Computed values

formula  case  method  S-O bond distance at the defect site [Å]
monoclinic ZrO2  S on the O site, charge +2, at a 3-fold site of O, C1 symmetry  HSE06 at r2SCAN's lattice  1.681